First-principles data

[r2SCAN+U] LiPbPuBr6 in P-31c: V/N = 32.8 Å3/atom
[DFT-r2SCAN] Pd2ZnAl8 in #12: second-order elastic constant C44 = 70.9 GPa, second-order elastic constant C55 = 54.7 GPa, second-order elastic constant C66 = 60.4 GPa, second-order elastic constant C15 = 1.1 GPa, second-order elastic constant C25 = -8.2 GPa, second-order elastic constant C35 = 9.4 GPa